{"compound": "As substituting for Si at the Σ9 (221)[1-10] symmetric tilt grain boundary in fluorite CoSi2", "system": "substituting for Si 2.0 Å from the boundary plane, one solute atom per 1.27 nm²", "method": "r²SCAN", "remark": "not checked against measurements", "energy of the segregated solute minus that of the solute on a substitutional site in bulk CoSi₂ [eV]": -0.20}